Computed values

[DFT-PBEsol] Sc4RuIr3 (space group Im-3m): bulk modulus = 179 GPa
[DFT-PBEsol] ordered Ga0.5Al0.5As0.5Sb0.5 (space group R3m, No. 160): shear modulus (Hill average) = 32.46 GPa, Young's modulus (Hill average) = 82.25 GPa, elastic constant C11 = 104.2 GPa, elastic constant C12 = 37.01 GPa, elastic constant C13 = 31.84 GPa, elastic constant C33 = 120.4 GPa
[DFT-PBEsol] LaCO3F (space group P-62m, No. 189), sheared by +3.6% between the [0001] and [11-20] axes: energy relative to the unstrained cell = 1.783 meV/atom, shear stress = 1.294 GPa
[HSEsol+SOC] Zn2Ag3Ca (space group Cmmm, No. 65): volume = 18.9 Å³ per atom
[PET-MAD-S 1.6+D3(BJ) (machine-learned potential)] ordered Sc0.5In0.5N (space group R3m, No. 160), uniaxially strained by -0.75% along [0001]: volume = 14.9 Å³ per atom
[r²SCAN+D4] Sr2OI2 (space group Ibam, No. 72), ε_biax = +1% in the (100) plane: theoretical smallest direct gap = 3.961 eV
[MACE-MPA-0 (machine-learned potential)] GaMg2KO4 (space group I-42m, No. 121): formation energy = -2.26 eV per atom
[SevenNet-0 (machine-learned potential)] InCuSiGeO6 (space group R3, No. 146): elastic Debye temperature = 552.6 K
[PET-OMat-S (machine-learned potential)] Y5Ge (space group C2/m, No. 12) (remark: doubtful): formation energy = -0.16 eV per atom
[hybrid DFT (HSE06)] ordered In0.4Ga0.2Al0.4As (space group R3m, No. 160), at p = 1 GPa: theoretical smallest direct gap = 1.067 eV
[DFT-PBEsol] ordered W0.4Mo0.6 (space group I4/mmm, No. 139): lowest optical phonon at the zone centre (negative if imaginary) = 108.8 cm⁻¹, resistivity from phonons at 300 K (in the basal plane) = 5.568 μΩ cm, resistivity from phonons at 300 K (along c) = 5.952 μΩ cm, electron-phonon coupling constant λ = 0.371, electrons' mean free path at 300 K = 13.84 nm
[DFT-PBEsol] Sn2Ru (space group I4/mcm, No. 140), ε_biax = +1% in the (110) plane (remark: without LO-TO splitting): highest zone-center phonon = 228 cm⁻¹
[DFT-PBEsol] SnCuAg2 (space group Pmmm, No. 47) (remark: without LO-TO splitting): highest zone-center phonon = 167 cm⁻¹
[PBEsol+SOC] Mn3V2Si (space group R-3m, No. 166): density of states within about 0.2 eV of the Fermi level = 1.184 states/eV per atom, largest spin moment on one atom = 1.146 μB, largest orbital moment on one atom, in size = 0.001 μB
[PET-OMAD-S (machine-learned potential)] CdAs2 (cadmium diarsenide) (space group I4_122, No. 98): shear modulus (Hill average) = 18.70 GPa, Young's modulus (Hill average) = 48.74 GPa, elastic constant C11 = 46.80 GPa, elastic constant C12 = 33.75 GPa, elastic constant C13 = 35.65 GPa, elastic constant C33 = 80.55 GPa
[SG4] L10 PdAg, 1/1 SL: volume = 15.5 Å³ per atom